Calculated properties

CH3C* dissociation into CH3* and C* on Ru(10-15) was studied in harmonic transition-state theory on RPBE//rev-vdW-DF2, where its log10 of the forward rate constant in s⁻¹ (200 °C) equals 1.6, its log10 of the forward rate constant in s⁻¹ (300 °C) equals 3.6, its log10 of the forward rate constant in s⁻¹ (400 °C) equals 5.0 and its log10 of the backward rate constant in s⁻¹ (300 °C, per site at unit coverages) equals 1.8.